O incorporated on the F sublattice paired with a vacancy on the F sublattice ($\mathrm{O_{F}}$–$\mathrm{V_{F}}$) in fluorite CaF$_{2}$ (charge -1, C2v symmetry, local vibrational mode: the 3rd highest of 3) was studied in DFT (r2SCAN) (remark: may lie within the host's longitudinal optical band), where its Δω$_{harm}$ (¹⁶O → ¹⁸O at the defect O) equals -11.9 1/cm.
Within PBE0-D3(BJ) on r2SCAN+rVV10 geometries, the reaction Ge-Ge + HF → Ge-F + H-Ge of one molecule with one Ge-Ge bond in a-GeSe (at one 2.5 Å bond picked for a low product, with the attacked Ge bonded to 3 Se and 1 Ge, and the leaving Ge to 4 Ge at angles of 82°, 107° and 112° to the bond) (remark: a learned potential made the glass) is found to have a computed band gap E$_{g}$ at Γ of the pristine host (no molecule present) of 1.97 eV, a computed Γ–Γ gap of the periodic cell at the reactant-complex geometry of 2.00 eV, a computed electronic gap of the cell at k = 0 in the transition state (TS) of 2.11 eV and a computed supercell band gap at Γ in the product state of 2.15 eV.
The band of the Si-O stretch of OH bonded to Si (3 modes per cell) at the reacting site after the step O-HfCl3* + N2H4 → O-HfCl2(NHNH2)* + HCl (earlier: HfCl4 binds at O-H and loses Cl as HCl) on low-cristobalite SiO$_{2}$(101) (single-silanol coverage: 4.9 nm⁻²) (1.6 nm² cell) was studied in DFT-PBEsol (remark: another conformer than in r2SCAN+rVV10; the product may have lower forms), where its average bond length for the stretching mode equals 1.626 Å.
Within hybrid DFT (HSE06), La on Al's site next to interstitial O in α-Al2O3 [R-3c] (charge +2, spin 1, about C1 symmetry, nucleus: O with 4 Al at 1.86 to 2.02 Å, 4.81 Å from the atom with the most spin) is found to have a ¹⁷O A-tensor eigenvalue of smallest magnitude of -1.80 MHz, a principal component of A(¹⁷O) with the second-largest magnitude of -1.85 MHz, a largest-magnitude principal value of the ¹⁷O hyperfine tensor of -26.7 MHz and a core-polarization contribution to the ¹⁷O isotropic hyperfine coupling constant of 6.78 MHz.
F incorporated on the O sublattice paired with W incorporated on the Hf sublattice ($\mathrm{F_{O}}$–$\mathrm{W_{Hf}}$) in HfZrO$_{4}$ [Pc] (polar orthorhombic phase, Hf and Zr in alternate (001) planes, charge +1, spin 1, on the O site with 2 Hf and 1 Zr at a mean 2.11 Å, about C1 symmetry, nucleus: Zr with 7 O at 2.03 to 2.29 Å, 3.38 Å from the atom with the most spin) was studied in DD-PBE0 on HSE06 geometries (remark: hardly checked against measurements for such a metal; the isotropic part lacks core polarization), where its ⁹¹Zr anisotropic hyperfine coupling constant b (A∥ = a + 2b) equals -0.42 MHz.
A vacancy of O next to interstitial H in alpha-quartz GeO2 [P3121] (charge +1, C1 symmetry, local vibrational mode: the highest of 4, mainly a stretch of O-H) was studied in DFT (r2SCAN) (remark: rough, as the stretch pulls hard on its neighbours), where its harmonic vibrational frequency equals 3210 1/cm, its wavenumber ν̃ in the harmonic approximation for ²H on the defect's H site equals 2342 1/cm and its harmonic vibrational frequency with ¹⁸O substituted for ¹⁶O at an O site 1.00 Å from the defect H atom equals 3198 1/cm.
Within PBE0-D3(BJ)//ωB97X-D3(BJ), the gas-phase ion-pair formation e⁻ + AlH(NMe2)2 → AlH(NMe2)⁻ + NMe2⁺ (rearranged) + e⁻ (remark: not checked against measurements) is found to have a 0 K thermochemical limit for the reaction of 8.59 eV.
Vanadium incorporated on the Mg sublattice in tetragonal MgF$_{2}$ (in the growth that favours it most, with chemical potentials relative to the elements of 0 eV for V and -2.34 eV for Mg) was studied in r2SCAN with HSE06 band edges (remark: an unsure finite-size correction; not checked against measurements), where its defect formation energy of the +3 charge state for E$_{F}$ at the valence band edge equals -7.16 eV and its defect formation energy of the +2 charge state for E$_{F}$ at the valence band edge equals -7.24 eV.
The band of the C-H stretch of CH bonded to two C and Co (5 modes per cell) at the reacting site after the step CoCp(CO)2 → Co(C5H5)(CO)* + CO* on bare iridium (111) substrate (1.0 nm² cell) was studied in DFT-PBEsol (remark: not checked against measurements; the product may have lower forms), where its integrated IR absorption intensity per cell, polarised along the surface normal equals 0.4 km/mol.
the complexation equilibrium [Ru(C$_{3}$H$_{2}$O$_{4}$)(H$_{2}$O)$_{4}$](aq) + C$_{3}$H$_{2}$O$_{4}$²⁻(aq) ⇌ [Ru(C$_{3}$H$_{2}$O$_{4}$)$_{2}$(H$_{2}$O)$_{2}$]²⁻(aq) + 2 H$_{2}$O (ligand, in any protonation state: malonate) was studied in PBE0-D3(BJ)/SMD//B3LYP-D4 with 12 explicit outer waters (remark: the same calculation in ωB97M-V/SMD missed its lab check; the method's mean absolute error on like measurements is 3.3 log units), where its log10 of the stability constant at 25 °C equals 3.8.
Within hybrid DFT (HSE06), Hf on Al's site next to a vacancy of Al in rhombohedral LaAlO3 [R-3c] (in its lowest form at each charge) (remark: rough, as the host's stress is far from linear; not checked against measurements) is found to have a P$_{min}$ (q = -2, E$_{F}$ at VBM), lowest principal value of the elastic dipole tensor P$_{ij}$ (P > 0 for expansion) of 28.8 eV, an intermediate principal value of the force dipole tensor (elastic dipole, positive for dilation of the crystal) in the -2 charge state, E$_{F}$ at the valence band top of 29.9 eV and a P$_{max}$(q = -2, E$_{F}$ = E$_{VBM}$), largest eigenvalue of the elastic dipole tensor (positive = expansion) of 31.6 eV.
Within hybrid DFT (HSE06), Zn on Si's site next to interstitial F in diamond cubic Si [Fd-3m] (net spin 1 μB at charge 0 and 0 μB at charge -1) (remark: such values missed their lab check) is found to have an emission linewidth at 0 K for electron capture by the 0 charge state of 0.16 eV and a PL FWHM (0 K, hole capture, initial charge -1) of 0.12 eV.
An O atom (bonded to 4 In; 3.59 Å from the defect) at an O vacancy (charge +2; the missing O was bonded to 3 In and 1 Ga; nearest metals Ga at 2.0 Å, In at 2.3 Å, In at 2.7 Å, In at 2.8 Å and In at 3.1 Å) in amorphous indium-gallium oxide (3:1 In:Ga) was studied in HSE06 on r2SCAN geometries (remark: such values missed their lab check; a learned potential made the glass), where its NQCC C_Q for ¹⁷O equals 2.21 MHz.
Within HSE06 on r2SCAN geometries, BAs:Be (F-43m, N_Be = 5.7×10²⁰ cm⁻³, 1.56% of B sites) (periodic array of neutral dopants, at the undoped r2SCAN lattice, no spin-orbit coupling) (remark: not checked against measurements) is found to have a number of valence-band holes per acceptor of 1 and a computed energy gap of the pure host crystal of 1.821 eV.
Within DFT (r2SCAN), an O atom (bonded to 3 Ga and 1 Zn; 3.14 Å from the defect) at an O vacancy holding one H (charge -1; as H on metal; the missing O was bonded to 2 Ga and 1 Zn; nearest metals Ga at 1.2 Å, Ga at 1.7 Å, Zn at 2.7 Å, Ga at 3.5 Å and Zn at 3.6 Å) in amorphous gallium-zinc oxide (1:1 Ga:Zn) (remark: such values missed their lab check; a learned potential made the glass; metals trap two of the electrons; the sign means little, as η is near 1) is found to have a NQCC C_Q for ¹⁷O of 3.64 MHz and an electric-field-gradient (EFG) asymmetry η of 0.92.
polar orthorhombic (Pca21) Hf0.5Zr0.5O2 with Ti on 12.5% of the cation sites ((001) film at -2% biaxial strain, one quasi-random Hf14Zr14Ti4O64 cell, uniform polarization reversal with oxygen crossing the cation planes, through Pbcm) was studied in r2SCAN+rVV10 (remark: this method missed its lab check; real films switch at far lower fields), where its homogeneous-switching coercive field from the path's steepest slope, forward equals 12.9 MV/cm and its intrinsic switching field from the maximum slope of the energy path, backward equals 12.8 MV/cm.